DFT results

When NaLuO₂ (space group R3m, rhombohedral) is calculated with HSE06, the D_calc is 6.974 g/cm3, the mean nearest-neighbor separation is 2.302 Å, the lattice constant a is 3.313 Å, the c-axis lattice parameter is 17.28 Å and the mean distance d_avg of the 6 nearest atoms from the Lu site is 2.246 Å. We ran r²SCAN on MgZn₃Se₄ (space group Pm, monoclinic) and found that its D_calc is 4.712 g/cm3, its mean nearest-neighbor separation is 2.465 Å, its lattice constant a is 6.642 Å, its b is 4.048 Å, its c-axis lattice parameter is 7.030 Å and its angle β between the conventional lattice vectors a and c is 90.03 °. When Ga₂NP (space group Cm, monoclinic) is calculated with r2SCAN+D3(BJ), the D_calc is 4.959 g/cm3, the mean nearest-neighbor separation is 2.059 Å and the ⟨dNN⟩ for Ga is 2.023 Å. We ran PBEsol on Ta₄Hf₃NbC₄ (space group P1, triclinic) and found that its D_calc is 13.47 g/cm3, its mean nearest-neighbor separation is 2.181 Å, its lattice constant a is 5.958 Å, its b is 5.967 Å, its c-axis lattice parameter is 6.259 Å and its average distance between Nb and its 3 nearest neighbours is 2.206 Å. We ran r²SCAN on V2Nb2MoWP6 (space group R3) and found that its D_calc is 7.136 g/cm3, its mean nearest-neighbor separation is 2.446 Å, its lattice constant a is 5.616 Å, its c-axis lattice parameter is 19.25 Å, its average distance between Mo and its 6 nearest neighbours is 2.468 Å and its average distance between W and its 6 nearest neighbours is 2.467 Å. When AlGa₂NO₇ (space group Cm, monoclinic) is calculated with r²SCAN, the D_calc is 4.009 g/cm3, the mean nearest-neighbor separation is 1.614 Å, the lattice constant a is 6.441 Å, the b is 7.828 Å, the c-axis lattice parameter is 4.987 Å and the angle β between the conventional lattice vectors a and c is 105.6 °. When BaSiN₂ (space group I-42d, tetragonal) is calculated with HSE06, the D_calc is 5.607 g/cm3, the mean nearest-neighbor separation is 2.009 Å, the lattice constant a is 5.516 Å, the c-axis lattice parameter is 7.532 Å and the mean distance d_avg of the 4 nearest atoms from the Ba site is 2.804 Å. We ran r²SCAN on InGaB2P4 (space group Amm2) and found that its D_calc is 4.073 g/cm3, its mean nearest-neighbor separation is 2.139 Å, its lattice constant a is 3.539 Å, its b is 7.101 Å, its c-axis lattice parameter is 10.71 Å and its average distance from the P site to its first coordination shell is 2.203 Å. We ran r²SCAN on MgZr3Cu2NiAl2 (space group Amm2) and found that its D_calc is 5.909 g/cm3, its mean nearest-neighbor separation is 2.559 Å, its lattice constant a is 4.093 Å, its b is 11.22 Å, its c-axis lattice parameter is 6.582 Å and its mean distance d_avg of the 9 nearest atoms from the Cu site is 2.740 Å. When sodium oxide (space group Pnma, orthorhombic) is calculated with r²SCAN, the D_calc is 2.660 g/cm3, the mean nearest-neighbor separation is 2.330 Å, the lattice constant a is 6.017 Å, the b is 3.673 Å, the c-axis lattice parameter is 7.002 Å and the average distance from the Na site to its first coordination shell is 2.375 Å. As measured, Na2O (Fm-3m) has a density of 2.395 g/cm³. We ran r²SCAN on Pd₅Al₃ (space group Cmmm, orthorhombic) and found that its D_calc is 8.876 g/cm3, its mean nearest-neighbor separation is 2.593 Å, its lattice constant a is 7.212 Å, its b is 8.052 Å, its c-axis lattice parameter is 3.950 Å and its average distance from the Pd site to its first coordination shell is 2.753 Å. When Pd5Al3 (Pbam) is measured, the density is 9.073 g/cm³ (X-ray). We ran r²SCAN on Ga3AlSb4 (space group Amm2) and found that its D_calc is 5.177 g/cm3, its mean nearest-neighbor separation is 2.658 Å, its lattice constant a is 4.346 Å, its b is 8.692 Å, its c-axis lattice parameter is 12.28 Å and its mean distance d_avg of the 4 nearest atoms from the Sb site is 2.661 Å. When ZrCoCuZn (space group F-43m, cubic) is calculated with r²SCAN, the D_calc is 7.962 g/cm3, the mean nearest-neighbor separation is 2.664 Å, the lattice constant a is 6.152 Å and the mean distance d_avg of the 8 nearest atoms from the Cu site is 2.664 Å. When TaV₂ (space group Cmcm, orthorhombic) is calculated with r²SCAN, the D_calc is 10.50 g/cm3, the mean nearest-neighbor separation is 2.568 Å, the lattice constant a is 3.098 Å, the b is 12.98 Å, the c-axis lattice parameter is 4.452 Å and the mean distance d_avg of the 8 nearest atoms from the V site is 2.668 Å. When Hf₆TaNbAl₄ (space group C2/m, monoclinic) is calculated with r²SCAN, the D_calc is 10.58 g/cm3, the mean nearest-neighbor separation is 2.807 Å, the lattice constant a is 14.16 Å, the b is 4.790 Å, the c-axis lattice parameter is 8.298 Å and the angle β between the conventional lattice vectors a and c is 125.9 °. When LiN3 (space group R-3m) is calculated with HSE06, the D_calc is 1.820 g/cm3, the mean nearest-neighbor separation is 1.441 Å, the lattice constant a is 3.292 Å, the c-axis lattice parameter is 14.28 Å and the mean distance d_avg of the 6 nearest atoms from the Li site is 2.253 Å. In the lab, LiN3 (C2/m) shows a density of 1.8 g/cm³. When SrBaAsCl (space group R3m, rhombohedral) is calculated with r²SCAN, the D_calc is 4.092 g/cm3, the mean nearest-neighbor separation is 3.169 Å, the lattice constant a is 4.627 Å, the c-axis lattice parameter is 22.01 Å and the mean distance d_avg of the 6 nearest atoms from the Ba site is 3.298 Å. When TaTiCo₆ (space group P4/mmm, tetragonal) is calculated with r²SCAN, the D_calc is 10.62 g/cm3, the mean nearest-neighbor separation is 2.512 Å, the lattice constant a is 3.572 Å, the c-axis lattice parameter is 7.138 Å and the mean distance d_avg of the 12 nearest atoms from the Ti site is 2.513 Å. We ran PBEsol on CuTlSe2 (space group I-42d) and found that its D_calc is 7.024 g/cm3, its mean nearest-neighbor separation is 2.467 Å, its lattice constant a is 5.846 Å, its c-axis lattice parameter is 11.79 Å and its average distance between Tl and its 4 nearest neighbours is 2.711 Å. When it is measured, the density is 7.11 g/cm³ (chalcopyrite, low-temperature form) and a = 5.844, c = 11.65 Å (chalcopyrite, L.T., 298 K). We ran r²SCAN on Nb₅TaSn₂ (space group P-4m2, tetragonal) and found that its D_calc is 9.836 g/cm3, its mean nearest-neighbor separation is 2.684 Å, its lattice constant a is 5.264 Å, its c-axis lattice parameter is 5.378 Å and its mean distance d_avg of the 14 nearest atoms from the Ta site is 3.066 Å. When AgAuC₂N₂S₂ (space group Pmn2₁, orthorhombic) is calculated with PBEsol, the D_calc is 4.396 g/cm3, the mean nearest-neighbor separation is 1.521 Å, the lattice constant a is 3.987 Å, the b is 7.064 Å, the c-axis lattice parameter is 11.29 Å and the ⟨dNN⟩ for Ag is 2.120 Å. When SrCaSb₂O₄Cl₂ (space group Amm2, orthorhombic) is calculated with HSE06, the D_calc is 4.619 g/cm3, the mean nearest-neighbor separation is 2.358 Å, the lattice constant a is 5.401 Å, the b is 5.588 Å, the c-axis lattice parameter is 12.06 Å and the mean distance d_avg of the 4 nearest atoms from the Ca site is 2.383 Å. When ZrAgAl₂ (space group P4/mmm, tetragonal) is calculated with r²SCAN, the D_calc is 5.954 g/cm3, the mean nearest-neighbor separation is 2.897 Å, the lattice constant a is 4.211 Å, the c-axis lattice parameter is 3.979 Å and the mean distance d_avg of the 12 nearest atoms from the Ag site is 2.924 Å. We ran rVV10 on Al2Sn4O11 (space group P-1) and found that its D_calc is 5.279 g/cm3, its mean nearest-neighbor separation is 1.952 Å, its lattice constant a is 4.087 Å, its b is 5.603 Å, its c-axis lattice parameter is 10.58 Å and its mean distance d_avg of the 4 nearest atoms from the Sn site is 2.084 Å. When Zr₂VTiSi₄ (space group Pm, monoclinic) is calculated with r²SCAN, the D_calc is 5.153 g/cm3, the mean nearest-neighbor separation is 2.519 Å, the lattice constant a is 5.126 Å, the b is 3.699 Å, the c-axis lattice parameter is 6.694 Å and the angle β between the conventional lattice vectors a and c is 92.09 °. When GeSeTe (space group C2/m, monoclinic) is calculated with r2SCAN+rVV10, the D_calc is 5.979 g/cm3, the mean nearest-neighbor separation is 2.609 Å, the lattice constant a is 13.19 Å, the b is 3.654 Å, the c-axis lattice parameter is 6.992 Å and the angle β between the conventional lattice vectors a and c is 113.0 °. Experiment gives GeSeTe (β) a density of 5.2 g/cm³ (after shock compression). We ran r²SCAN on TaGaB (space group P2₁/m, monoclinic) and found that its D_calc is 11.57 g/cm3, its mean nearest-neighbor separation is 2.225 Å and its average distance between Ga and its 9 nearest neighbours is 2.711 Å. We ran r2SCAN+rVV10 on Ge4S5Te3 (space group P3m1) and found that its D_calc is 5.098 g/cm3, its mean nearest-neighbor separation is 2.566 Å, its lattice constant a is 3.505 Å, its c-axis lattice parameter is 25.52 Å and its average distance from the Ge site to its first coordination shell is 2.538 Å. We ran r2SCAN+D3(BJ) on ReMoS₃Te (space group P3m1, trigonal) and found that its D_calc is 7.318 g/cm3, its mean nearest-neighbor separation is 2.450 Å, its lattice constant a is 3.199 Å, its c-axis lattice parameter is 12.96 Å and its mean distance d_avg of the 6 nearest atoms from the Re site is 2.565 Å. We ran r²SCAN on Ti₂Zr₂GeSi (space group P4mm, tetragonal) and found that its D_calc is 5.767 g/cm3, its mean nearest-neighbor separation is 2.632 Å, its lattice constant a is 3.846 Å, its c-axis lattice parameter is 7.375 Å and its mean distance d_avg of the 8 nearest atoms from the Zr site is 2.794 Å. When NaLi₂Bi (space group Immm, orthorhombic) is calculated with HSE06, the D_calc is 4.877 g/cm3, the mean nearest-neighbor separation is 3.006 Å, the lattice constant a is 4.919 Å, the b is 4.925 Å, the c-axis lattice parameter is 6.911 Å and the mean distance d_avg of the 12 nearest atoms from the Na site is 3.161 Å. We ran HSE06 on RbCuCl₂ (space group P4/nmm, tetragonal) and found that its D_calc is 3.456 g/cm3, its mean nearest-neighbor separation is 2.618 Å, its lattice constant a is 4.770 Å, its c-axis lattice parameter is 9.288 Å and its mean distance d_avg of the 5 nearest atoms from the Cu site is 2.495 Å.